{"formula": "In₂Sc₃AlN₆", "sg": "No. 6", "xc": "PBEsol", "static relative permittivity": 43.6}
{"formula": "Mg₂GeSiN₄", "sg": "No. 121", "xc": "PET-OMat-S (machine-learned potential)", "remark": "without LO-TO splitting", "top zone-centre optical mode [cm⁻¹]": 747}
{"formula": "Mg₄MnPd₅", "sg": "No. 123", "xc": "HSE06", "remark": "not the ground state", "average volume per atom [Å3/atom]": 15.8}
{"formula": "MgTaPt₂", "sg": "No. 225", "xc": "PBEsol", "formation energy [eV/atom]": -0.60}
{"formula": "Ta₅W₃", "sg": "No. 155", "case": "-1% uniaxial deformation along [0001]", "xc": "vdW-DF-C09", "electronic DOS in a window of about ±0.2 eV centered on the Fermi energy [states/eV per atom]": 1.042}
{"formula": "MgGa₂HfO₆", "sg": "No. 146", "xc": "LDA", "electron band mass [m₀]": 0.37}
{"formula": "GaGeBi2", "sg": "Fm-3m", "xc": "RPA@r²SCAN", "formation energy [eV/atom]": 0.27}
{"formula": "trirutile ZnTa₂O₆", "xc": "HSE06", "calculated min. direct gap [eV]": 4.435, "directionally averaged hole effective mass (harmonic mean) [m₀]": 1.842, "lab value": "ZnTa2O6 (Pbcn): band gap = 4.36 eV"}